Simulation summary

According to DFT (r2SCAN), Co₂TiIn (101̄3) in #194 has a surface energy of 1.73 J/m².
At the DFT (r2SCAN) level, MnIrSi (101) in #62 shows a surface energy of 1.90 J/m².
According to r2SCAN+rVV10, Li₇SbS₂ (110) in #44 has a surface energy of 0.45 J/m².
At the r2SCAN+rVV10 level, the (112) surface of Li3In3Sn5 in P-42m shows a surface energy of 0.70 J/m².
According to DFT (r2SCAN), C1b MnNiSb (111) has a surface energy of 1.38 J/m².
According to DFT (r2SCAN), LaHg₂ (112̄2) in #194 has a surface energy of 0.74 J/m².
At the r2SCAN+D4 level, antimony (0001) in #166 shows a surface energy of 0.16 J/m².
According to DFT (PBEsol), Li₂GaGe (011̄1) in #164 has a surface energy of 0.52 J/m².
At the DFT (r2SCAN) level, TaReOsAl (111) in #216 shows a surface energy of 3.23 J/m².
At the DFT (r2SCAN) level, PtTiO₄ (010) in #65 shows a surface energy of 1.26 J/m².
At the DFT (PBEsol) level, HfNbMn₄ (112̄3) in #186 shows a surface energy of 3.16 J/m².
According to DFT (r2SCAN), niobium oxyphosphate (101) in #119 has a surface energy of 0.62 J/m².
According to r2SCAN+rVV10, ZrNbFe₂Ru₂Sn₂ (001) in #115 has a surface energy of 2.22 J/m².
At the r2SCAN+D4 level, the (0001) surface of 1T-VSe2 in P-3m1 shows a surface energy of 0.16 J/m².
According to r2SCAN+rVV10, BaMgTe₂ (001) in #62 has a surface energy of 0.57 J/m².
According to r2SCAN+rVV10, the (0001) surface of CrSeBr in P-3m1 has a surface energy of 0.13 J/m².
According to DFT (r2SCAN), Be₅SiB₂C (101) in #119 (remark: may be polar) has a surface energy of 1.71 J/m².
At the DFT (r2SCAN) level, Ca₂TiReO₆ (011) in #14 shows a surface energy of 1.52 J/m².
At the DFT (r2SCAN) level, NbMoMnB₂ (212) in #127 shows a surface energy of 3.06 J/m².
At the DFT (r2SCAN) level, the (105) surface of Ni2Pd3 in P4/mmm shows a surface energy of 1.60 J/m².
According to DFT (r2SCAN), Fe₄Pt₂CuGa (100) in #139 has a surface energy of 2.03 J/m².
According to DFT (r2SCAN), the (110) surface of rutile MgF2 in P42/mnm has a surface energy of 0.78 J/m².
According to DFT (r2SCAN), ScTiMn₄ (101̄1) in #160 has a surface energy of 2.04 J/m².
At the DFT (r2SCAN) level, Cu₃Pt₂AlIr₆S₁₆ (001) in #121 (remark: may be polar) shows a surface energy of 0.90 J/m².